RPBE+D4 predicts that Co diffusion along the coincidence interface of Cu(111) with two sheets of graphene (matched at 12:13 surface cells, rotated by 16.1°, graphene strained by -1.5% and -1.5%) (remark: the same calculation in r2SCAN missed its lab check; an idealized interface; its electronic state is unsure; its dispersion energy is unsure) has an energy difference between the Co interstitial or interstitialcy and the most stable state of Co there of 1.19 eV.